First-principles data

compound  symmetry  case  theory  result  measured
InNbO4 (indium niobate)  P2/c  (0 1 0) slab, 11.6 Å film  hybrid DFT (HSE06)  surface energy 0.74 J/m²  -
Fe5Si3  Cmmm  -  DFT (PBEsol)  density of states within about 0.4 eV of the Fermi level 0.588 states/eV per atom; spin polarisation near the Fermi level 24.85 %; largest spin moment on one atom 2.523 μB; magnetocrystalline anisotropy (positive for an easy axis) -0.012 meV/atom; magnetocrystalline anisotropy per volume (positive for an easy axis) -0.186 MJ/m³; orbital moment of the most magnetic element 0.008 μB  Fe5Si3 (D8_8 (Mn5Si3 type), P63/mcm): ordered moment 1.55 μB (for Fe, 0 K, 6g site)
IrMgSc2  P4/mmm  (1 1 0) slab, 8.8 Å film  DFT (r2SCAN)  work function 3.61 eV  -
Ni3Si4  R-3m  Al substituting for Si (6-fold site), 1 in 16  DFT-LDA  density of states within about 0.4 eV of the Fermi level 0.321 states/eV per atom  -